Calculated properties

## Mg4Bi3 [I-43d], neutral Bi interstitial, 28-atom cell, Bi-rich
r2SCAN results
formation energy: 1.2 eV

## Cu1 Mn1 S4 Zr1 [Imma, #74], As dopant on a S site (next to 1 Cu, 1 Mn and 2 Zr), 1 in 16
HSE06 results
remark: doubtful: it includes the strain energy of another functional's geometry
substitution energy: 2.1 eV

## AgCoF4 [Cmmm], (010) surface, 3.6 Å film
r2SCAN results
remark: not the ground state
conduction band minimum below the vacuum level: 6.8 eV

## Al1 Ni8 (001) [I4/mmm, #139], 3.5 Å film
HISS results
remark: doubtful: the cells may be in different spin or electronic states, so their differences needn't come from the stated change
density of states within about 0.2 eV of the Fermi energy: 0.211 states/eV per atom
spin polarization near the Fermi level: -5.38 %
maximum spin magnetic moment on a single atom: 0.961 μB

## Ag1 Cu1 Ge1 Hg1 Se4 [I-4, #82], neutral Ag on the Ge site, 32-atom cell, from the pure elements
PET-OMAD-S (machine-learned potential) results
formation energy: 1.7 eV

## Pb7SSe4Te2 [C2/m]
r²SCANh results
calculated width of the largest electronic gap close to E<sub>F</sub>: 1.108 eV
calculated E<sub>gap</sub> (HOMO-LUMO): 1.108 eV

## Ag2 Al1 In1 Te4 [I-4, #82], Pb dopant on an In site, 1 in 5
LDA results
remark: doubtful
net spin magnetisation per cell: 0.428 μB
maximum spin magnetic moment on a single atom: 0.080 μB

## orthorhombic copper metagermanate, Ru dopant on a Ge site, 25% Ru
r²SCAN+rVV10 results
remark: not the ground state; doubtful: the moment doesn't fit the electron count, so bands are partly filled on this k-mesh
calculated E<sub>gap</sub> (HOMO-LUMO): 0.000 eV